[DFT (r2SCAN)] α-quartz silica (space group P3₂21), sulfur-vacancy pair (S_O–V_O), q = 0: Bader charge of Si (one atom 1.3 Å from the defect's centre) = 2.31 e, Bader charge of Si (one atom 2.5 Å from the defect's centre) = 2.46 e, Bader charge of O (one atom 2.5 Å from the defect's centre) = -1.62 e, Bader charge of O (one atom 2.6 Å from the defect's centre) = -1.62 e, Bader charge of O (mean over 2 atoms 3.1 Å from the defect's centre) = -1.62 e, Bader charge of Si (one atom 3.2 Å from the defect's centre) = 3.11 e
[DFT (r2SCAN)] 4H-SiC (space group P63mc), interstitial C next to interstitial H, 4H polytype, charge -1, on the C site with 4 Si at 1.88 to 1.90 Å, atom: Si with 5 C at 1.84 to 1.94 Å, 1.8 Å from the defect: Bader charge of Si (ground state) = 2.79 e, change in the Bader charge of Si (from the perfect crystal) = 0.05 e
[r2SCAN on r2SCAN+rVV10 geometries] Si(100)-(2×1) slab with one OH at the same end of every dimer in a row and one H at the opposite end, surface Si atom (bonded to H and 2 Si, and to C of the adsorbate; 1.4 Å below the adsorbate-free surface's top heavy atom) beside reacted CO2 (inserted into a surface Si-Si bond), 0.85 nm⁻² coverage (remark: other products may be lower): Bader charge of Si (ground state) = 1.21 e, Bader charge of Si (with the core hole, counting its charge) = 0.04 e
[r2SCAN on r2SCAN+rVV10 geometries] fluorinated monoclinic HfO₂(1̄11) with a surface F density of 18.3 × 10¹⁴ cm⁻², Si atom (bonded to N and 3 C) of intact adsorbed SiMe3(NMe2), 0.76 nm⁻² coverage (remark: the surface is metastable, as it has a lower form; a bond of the surface opens): Bader charge of Si (ground state) = 2.82 e, Bader charge of Si (with the core hole, counting its charge) = 2.00 e, adsorbate's gain of Bader electrons with the core hole (which overstates the charge transfer) = 0.09
[r2SCAN on r2SCAN+rVV10 geometries] bare C54-TiSi2(001), Si atom (in H7NSi3; bonded to 2 H and N, and to Si and Ti of the surface) of reacted trisilylamine (split into H8NSi3 (on Si and Ti) and H (on Si and Ti)), coverage 0.64 per nm² (remark: the thin slab distorts; the surface is metastable, as it has a lower form; other products may be lower): Bader charge of Si (ground state) = 1.83 e, Bader charge of Si (with the core hole, counting its charge) = 0.83 e, adsorbate's gain of Bader electrons with the core hole (which overstates the charge transfer) = 1.18
[r2SCAN on r2SCAN+rVV10 geometries] uncovered (111) face of CoSi₂ with a terminal silicon–cobalt–silicon trilayer, surface Si atom (bonded to 2 Co and 2 Si, and to F of the adsorbate; level with the adsorbate-free surface's top heavy atom) beside reacted F2 (split into 2 × F (on Si)), 0.91 nm⁻² coverage (remark: other products may be lower): Bader charge of Si (ground state) = 1.13 e, Bader charge of Si (with the core hole, counting its charge) = 0.36 e
[r2SCAN on r2SCAN+rVV10 geometries] bare alpha-Al₂O₃ (0001), Si atom (bonded to 3 H and N, and to O of the surface) of intact adsorbed trisilylamine, 0.73 nm⁻² coverage (remark: at best metastable, as a reacted form is lower): Bader charge of Si (ground state) = 2.82 e, Bader charge of Si (with the core hole, counting its charge) = 2.21 e, adsorbate's gain of Bader electrons with the core hole (which overstates the charge transfer) = 0.30
[r2SCAN on r2SCAN+rVV10 geometries] bare, unpassivated NiSi(010) (space group No. 62, Pnma setting, b shortest), surface Si atom (bonded to H, 4 Ni and Si; 0.2 Å above the adsorbate-free surface's top heavy atom) beside reacted HCl (split into Cl (on Si) and H (on Si)), 0.89 nm⁻² coverage (remark: the thin slab distorts; the surface is metastable, as it has a lower form; other products may be lower): Bader charge of Si (ground state) = 0.86 e, Bader charge of Si (with the core hole, counting its charge) = -0.06 e
[DFT (r2SCAN)] AlN (space group P63mc), Si on N's site at the prismatic stacking fault on (11-20), with a shift of 1/2[1-101], charge -1: Bader charge of Si (on the site nearest the fault plane) = -2.82 e, distance from Si to its nearest atom (on the site nearest the fault plane) = 2.206 Å, Bader charge of Si (far from the fault) = -2.84 e, distance from Si to its nearest atom (far from the fault) = 2.196 Å
[r2SCAN on r2SCAN+rVV10 geometries] O-terminated TiN(111) (1 ML of O on the sites of the next N layer, with H on one third of the O atoms), Si atom (in C3H9Si; bonded to 3 C, and to O of the surface) of the adsorbed product of the step O-H* + SiMe3(NMe2) → O-SiMe3* + HNMe2, 1.08 nm⁻² coverage (remark: an idealized termination; the product may have lower forms; the hole is probably overscreened in this small cell): Bader charge of Si (with the core hole, counting its charge) = 2.20 e, adsorbate's gain of Bader electrons with the core hole (which overstates the charge transfer) = 0.40
[r2SCAN on r2SCAN+rVV10 geometries] bare RuAl(110) surface, Si atom (in C2H6Si; bonded to 2 C, and to 2 Ru of the surface) of reacted SiMe3Cl (split into C2H6Si (on Ru), CH3 (on Ru) and Cl (on Al and Ru)), 1.00 nm⁻² coverage (remark: other products may be lower): Bader charge of Si (ground state) = 1.83 e, Bader charge of Si (with the core hole, counting its charge) = 0.77 e, adsorbate's gain of Bader electrons with the core hole (which overstates the charge transfer) = 1.41
[r2SCAN on r2SCAN+rVV10 geometries] bare Ir(111) surface, Si atom (bonded to H and 3 Cl, and to Ir of the surface) of intact adsorbed SiHCl3, 0.98 nm⁻² coverage (remark: partly dissociated, with a bond stretched by over 18%; at best metastable, as a reacted form is lower): Bader charge of Si (ground state) = 2.24 e, Bader charge of Si (with the core hole, counting its charge) = 1.25 e, adsorbate's gain of Bader electrons with the core hole (which overstates the charge transfer) = 1.23
[DFT (r2SCAN)] beta-silicon nitride, germanium-vacancy pair (Ge_Si–V_N), charge state -1, at the N site coordinated by 3 Si at 1.73–1.74 Å (remark: the vacancy's electrons may be shared out unevenly): Bader charge of Si (one atom 2.0 Å from the defect's centre) = 2.37 e, Bader charge of Si (one atom 2.3 Å from the defect's centre) = 2.08 e, Bader charge of N (mean over 2 atoms 2.3 Å from the defect's centre) = -2.13 e, Bader charge of N (one atom 2.4 Å from the defect's centre) = -2.15 e, Bader charge of N (one atom 2.7 Å from the defect's centre) = -2.29 e, Bader charge of N (one atom 2.9 Å from the defect's centre) = -2.31 e
[DFT (r2SCAN)] cubic ruthenium monosilicide (RuSi) (space group Pm3̄m): Bader charge of Si (on the site beside 8 Ru and 6 Si) = 0.84 e, Bader charge of Ru (on the site beside 8 Si and 6 Ru) = -0.84 e
[DFT (r2SCAN)] amorphous W₂N with one W atom replaced by Si, averaged over the different sites (remark: a learned potential made the glass): Bader charge of Si = -0.26 e, Bader volume of Si = 14.1 Å³, magnetic moment of Si = 0.0 μB, distance from Si to its nearest atom = 2.35 Å
[DFT (r2SCAN)] orthorhombic disilicon dinitride oxide (Si₂N₂O) (space group Cmc2₁), fluorine-oxygen pair (F_O–O_N), q = -2: Bader charge of Si (one atom 2.8 Å from the defect's centre) = 3.12 e, Bader charge of N (one atom 3.1 Å from the defect's centre) = -2.25 e, Bader charge of O (one atom 3.1 Å from the defect's centre) = -1.63 e, Bader charge of Si (one atom 3.2 Å from the defect's centre) = 3.11 e, Bader charge of N (mean over 2 atoms 3.3 Å from the defect's centre) = -2.29 e, Bader charge of O (one atom 3.4 Å from the defect's centre) = -1.66 e